- IrMnNiSnV<sub>4</sub> (space group Pmmm): DFT-r2SCAN density 9.19 g/cm³, energy above competing phases 124 meV/atom, cohesive energy 4.89 eV/atom, states at Fermi level 0.49 per eV per atom